Simulation summary

Task: estimate the r2SCAN+rVV10 with HSE06 band edges result for the cubic BAs (110)/tetragonal PtS (101) interface.
Answer: ΔEv (BAs relative to PtS) 0.394 eV and ΔEc (BAs relative to PtS) 0.581 eV

Task: estimate the r2SCAN+rVV10 result for a cubic HfN (100)/cubic BeS (100) stack (remark: this method failed a lab check: work of separation).
Answer: interfacial work of separation 1.49 J/m2

Q: What does r2SCAN+rVV10 give for a tetragonal TiAl (001)/half-Heusler ThNiSn (100) stack?
A: The shortest interatomic distance across the interface is 2.42 Å and the interface dipole potential is 0.697 eV.

Task: estimate the r2SCAN+rVV10 result for a bcc W (100)/cubic BAs (100) stack, fit 3.
Answer: shortest interatomic distance across the interface 2.13 Å and interface dipole potential -0.296 eV